Simulation summary

(001)-oriented Ir2 Rh1 surface [#141], 17.2 Å film by optB88-vdW → work function 5.5 eV
TiMo3 [Cmmm], (010) surface, 11.2 Å film by DFT-PBEsol → work function 4.6 eV
(001)-oriented As1 Au1 Bi1 surface [#198], 13.1 Å film by DFT-r2SCAN → work function 4.4 eV
W2Mo3S9Se, N substituting for S (site 8 of 9) in a sheet, 5.56% N by r2SCAN+D3(BJ)-ATM (remark: doubtful) → work function 5.6 eV
ZrAgAl [Cmcm], (010) surface, 8.0 Å film by DFT-r2SCAN → work function 4.5 eV
(100)-oriented Au1 Mg1 Zn2 surface [#119], 6.1 Å film by AM05 → work function 3.7 eV
Ti2Nb3N5 [I4/mmm], (110) surface, 6.5 Å film by DFT-PBEsol → work function 3.1 eV
(10-10)-oriented Al3 Pd1 Rh2 Zr3 surface [#189], 18.5 Å film by DFT-r2SCAN → work function 3.9 eV
(110)-oriented Al4 Au1 Sc5 surface [#123], 9.5 Å film by DFT-r2SCAN → work function 3.6 eV
Cu2Sn3 [P63/mmc], (0001) surface, 12.6 Å film by BEEF-vdW → work function 4.3 eV
(11-20)-oriented Al1 Ru4 Ta3 surface [#166], 8.7 Å film by r2SCAN+rVV10 → work function 4.8 eV
(100)-oriented Au1 Pd2 Zr1 surface [#139], 6.0 Å film by r2SCAN+SOC → work function 4.3 eV
B2 Ta3, (101)-cut slab, about 9 Å thick, with Nb for the outermost Ta by HISS → work function 3.8 eV
(100)-oriented Cr5 W4 surface [#139], 8.9 Å film by DFT-HSE06 → work function 3.8 eV
(110)-oriented Mn1 Rh1 Zr2 surface [#123], 6.8 Å film by DFT-r2SCAN (remark: doubtful) → work function 3.9 eV
(110)-oriented Hf4 Sc3 Zr4 surface [#71], 7.7 Å film by DFT-PBEsol → work function 4.2 eV